DFT results

Q: What does r2SCAN meta-GGA give for Hf3Cu4Sn4 (I-42m, tetragonal)?
A: The bulk modulus K is 104 GPa.

Task: estimate the r2SCAN meta-GGA result for Ag3MgF7 (C2/m, monoclinic).
Answer: bulk modulus K 62 GPa